Compound, Case, Theory, Formed Zn-As bond length in the final state (FS) [Å], Formed C-In bond length in the final state (FS) [Å]
uncovered InAs(110) surface, "reaction ZnEt2 → ZnEt* + Et* (dissociative adsorption), 1.57 nm² slab cell", r2SCAN+rVV10, 2.31, 2.19